First-principles data

LaFeN<sub>3</sub> (space group C2/m) was studied in HSE06, where its computed smallest valence-to-conduction band separation at the same k-point equals 1.79 eV.
Na<sub>2</sub>ReBr<sub>6</sub> (space group R-3) was studied in HSE06, where its computed smallest valence-to-conduction band separation at the same k-point equals 2.86 eV.
Zn<sub>2</sub>PdO<sub>4</sub> (space group Imma) was studied in GW (G0W0@HSE06), where its computed smallest valence-to-conduction band separation at the same k-point equals 2.70 eV, its quasiparticle residue at the top of the valence band equals 0.77, its Z factor at the conduction band edge equals 0.80, its computed band gap with SOC equals 2.25 eV and its computed SOC-corrected minimum direct gap equals 2.71 eV.
Within r2SCAN, AgIrS<sub>2</sub> (space group P2/c) is found to have a computed smallest valence-to-conduction band separation at the same k-point of 1.04 eV and a computed band gap with SOC of 0.88 eV.
NaTlFeCl<sub>5</sub> (space group C2/c) was studied in HSE06, where its computed smallest valence-to-conduction band separation at the same k-point equals 2.69 eV and its computed band gap with SOC equals 2.68 eV.
Within HSE06, Rb<sub>2</sub>Ni<sub>2</sub>PtSe<sub>4</sub> (space group Fmmm) is found to have a computed smallest valence-to-conduction band separation at the same k-point of 1.98 eV, a computed band gap with SOC of 1.72 eV and a computed SOC-corrected minimum direct gap of 1.91 eV.
Within HSE06, RbTlMgF<sub>4</sub> (space group I4mm) is found to have a computed smallest valence-to-conduction band separation at the same k-point of 5.35 eV, a computed band gap with SOC of 5.07 eV and a computed SOC-corrected minimum direct gap of 5.07 eV.
K2LiEuI6 (space group Fm-3m) was studied in HSE06, where its computed smallest valence-to-conduction band separation at the same k-point equals 0.44 eV.
Within HSE06, Ru(SO<sub>4</sub>)<sub>2</sub> (space group C2/m) is found to have a computed smallest valence-to-conduction band separation at the same k-point of 2.87 eV.
C<sub>5</sub>H<sub>5</sub>Cs (space group Pnma) was studied in HSE06, where its computed smallest valence-to-conduction band separation at the same k-point equals 5.06 eV and its computed band gap with SOC equals 5.04 eV.
KCuZrTe<sub>2</sub>S (space group Cmcm) was studied in HSE06, where its computed smallest valence-to-conduction band separation at the same k-point equals 0.30 eV, its computed band gap with SOC equals 0.20 eV and its computed SOC-corrected minimum direct gap equals 0.20 eV.
LiNbAs<sub>2</sub>O<sub>6</sub> (space group C2) was studied in HSE06, where its computed smallest valence-to-conduction band separation at the same k-point equals 4.57 eV and its computed band gap with SOC equals 4.48 eV.